Calculated properties

formula & symmetry & system & theory & remark & result \\
\hline
MgTiTa2O8 & C2 & neutral Ta vacancy (8-fold site), 48-atom cell, from the pure elements & HSE06 & doubtful: two programs disagree under PBEsol & E$_{form}$ 18.00 eV \\
TeSe5 & C2 & (100) surface, 5.3 Å film & PBEsol & - & mean nearest-neighbour (NN) spacing 2.554 Å; separation of the film's two opposite outermost atomic planes 3.040 Å; shortest interatomic distance 2.434 Å \\
Mo$_{2}$Ta$_{2}$S$_{5}$Se$_{3}$ & P3m1 & neutral point defect S$_\text{Se}$ (site 2 of 3), 48-atom simulation cell, with respect to the elemental phases & HSE06+D3(BJ) & doubtful: it includes the strain energy of another functional's geometry & E$_{form}$ -0.39 eV \\
GeS$_{2}$O$_{8}$ & C2/m & neutral point defect Li$_\text{i}$, 33-atom host supercell & r2SCAN+D3(BJ) & - & maximum host-atom displacement Δr$_{max}$ 0.303 Å \\
YSiO & R-3m & (11-20) surface, 3.8 Å film & EV93 & - & calculated lowest direct bandgap 0.455 eV \\
PtPd4Ni4 & I4/mmm & - & r2SCAN+rVV10 & - & density of states within about 0.4 eV of the Fermi energy 1.060 states/eV per atom; spin polarization P close to the Fermi level -71.66 %; maximum local spin moment 1.002 Bohr magnetons \\
(110) IrZrScMg surface & F$\bar{4}$3m & 14.1 Å thick layer & SCAN+rVV10 & doubtful: the cells may differ in a second way, such as a distortion that only some of them made, so their differences needn't come from the stated change & workfunction 3.17 eV \\
MgAg2Zn & Fm-3m & (110) surface, 9.0 Å film & PBEsol & - & density of states within about 0.2 eV of the Fermi energy 0.340 states/eV per atom \\
PdCoTi$_{4}$ & P4/mmm & - & MACE-MPA-0 (machine-learned potential) & doubtful: it relaxed to a cell whose proportions differ from the given one's by over 8% & bulk modulus K 158 GPa \\
TiMoMn4 & F-43m & Cd substituting for Mn, 1 in 16 & r2SCAN+rVV10 & - & density of states within about 0.4 eV of the Fermi energy 1.256 states/eV per atom \\
NbTi$_{4}$HfN$_{6}$ & P4/mmm & point defect Mn$_\text{Ti}$ (site 2 of 2), 1 in every 16 substituted & MS-PBEl & doubtful: it includes the strain energy of another functional's geometry & substitution energy E$_{sub}$ 3.34 eV \\
(110) GaCoRuGe surface & F$\bar{4}$3m & 6.2 Å thick layer & AM05 & doubtful: it includes the strain energy of another functional's geometry & E$_{surf}$ 1.53 J/m² \\
Zn$_{6}$Au$_{3}$Ca$_{2}$ & P31m & neutral point defect Vac$_\text{Ca}$, 33-atom host supercell & HISS & - & density of states within about 0.4 eV of the Fermi energy 0.346 states/eV per atom \\
YMoN3 & Ama2 & (100) surface, 5.6 Å film & r2SCAN+SOC & - & E$_{vac}$ − E$_{CBM}$ 2.85 eV \\
(001) MnScGe surface & P4/nmm & 13.4 Å thick layer & HSE06 & doubtful: it includes the strain energy of another functional's geometry & E$_{surf}$ 1.12 J/m² \\
(11$\bar{2}$0) SrBaSbI surface & R3m & 7.3 Å thick layer & r2SCAN & - & E$_{vac}$ − E$_{CBM}$ 2.41 eV \\